{"compound": "Cd4 Mg1 O5", "space_group": "I4/m", "system": "+2% uniaxial strain along [100], other dimensions held", "method": "HSE06", "remark": "doubtful: two programs disagree under PBEsol", "energy relative to the unstrained cell [meV/atom]": 2.897}